First-principles data

formula & space group & system & method & remark & result \\
\hline
gaseous Ta(SiH3)F4 & - & name: tetrafluoro(silyl)tantalum & G0W0@ωB97X-D3(BJ)//ωB97X-D3(BJ) & not checked against measurements & E$_{B}$ of occupied level 13 (numbered from the HOMO, degenerate levels grouped) 36.2 eV; E$_{B}$ of occupied level 14 (numbered from the HOMO, degenerate levels grouped) 37.0 eV \\
monoclinic hafnium(IV) oxide & P2$_{1}$/c & H–Ti defect pair (H$_\text{i}$–Ti$_\text{Hf}$), spin magnetic moments of 1 and 2 μB in charge states -2 and -3, respectively & hybrid DFT (HSE06) & the pair isn't bound at some charges; such barriers missed their lab check, and real ones can be far lower & classical electron-capture energy barrier from the crossing of the configuration-coordinate curves, initial charge -2 0.15 eV \\
reaction Cu(P(CH3)3)(Cp)* → Cu(P(CH3)3)* + (Cp)* on Al-terminated θ-CuAl2(001) precovered with 16.4 H per nm² & - & simulation cell of 1.83 nm² in the surface plane & r2SCAN+rVV10//rev-vdW-DF2 & the same calculation in rev-vdW-DF2 missed its lab check on clean surfaces' barriers; the saddle has no imaginary mode on a rigid slab; the surface itself rearranges; may include a further rebuilding of the surface & TS energy shift, covered minus clean surface, gas-referenced 0.86 eV \\
cubic strontium titanium trioxide & Pm-3m & substitutional Br on the O site (BrO), at the chemical-potential limit giving the lowest formation energy, Δμ(Br) = -2.48 eV, Δμ(O) = -4.68 eV (elemental references) & r2SCAN with HSE06 band edges & not converged with the cell's size; not checked against measurements & formation energy E$_{f}$ of the defect with charge +1 for a Fermi level at the top of the valence band 0.37 eV; defect formation enthalpy with the Fermi energy at midgap 2.04 eV \\
gallium monoarsenide & - & vacancy–Zn defect pair (VAs–ZnGa), total magnetic moment 1 μB for q = +1 and 0 μB for q = 0, metastable configuration at q = 0 & hybrid DFT (HSE06) & one charge is never the lowest (negative U); one vibration describes it poorly; such values missed their lab check & ħΩ (charge +1, +1/0 configuration coordinate) 9 meV; S (q = 0, from the q = +1 geometry) 58; ħΩ (charge 0, +1/0 configuration coordinate) 13 meV; emission FWHM at 0 K for electron capture in charge state +1 0.14 eV \\
rutile TiO2 & P42/mnm & Ru on Ti's site, net spin 3 μB at charge +1 and 2 μB at charge 0, in a metastable form at charge +1 & hybrid DFT (HSE06) & depends on the cell's size; such energies were too low in their lab check & vertical optical emission energy, conduction band to defect, charge +1 before capture 0.98 eV; vertical excitation energy from the defect level to the CBM, initial charge state 0 2.69 eV \\
amorphous indium gallium zinc oxide with an atomic ratio of In:Ga:Zn = 1:3:2 & - & O atom (bonded to 2 In and 1 Ga; 2.63 Å from the defect) at an O vacancy (charge +2; the missing O was bonded to 2 Ga; nearest metals Ga at 1.6 Å, Ga at 2.7 Å, Zn at 2.8 Å, Ga at 3.1 Å and In at 3.5 Å) & DFT (r2SCAN) & such values missed their lab check; a learned potential made the glass; includes a lasting rearrangement of the glass & C_Q(¹⁷O) 5.35 MHz; electric field gradient asymmetry parameter 0.55 \\
polar orthorhombic (Pca21) Hf0.5Zr0.5O2 with Ge on 3.12% of the cation sites and Ce on 3.12% of the cation sites & - & stress-free, one quasi-random Hf15Zr15GeCeO64 cell, uniform polarization reversal through the tetragonal structure & DFT-PBEsol & not checked against measurements & polarization switching barrier 33.2 meV per formula unit; ΔE between final and initial polarization states, E$_{final}$ − E$_{initial}$, with dopants kept on their original sites -4.6 meV per formula unit; switched charge density along c divided by two (P$_{s}$) 49.1 μC cm⁻² \\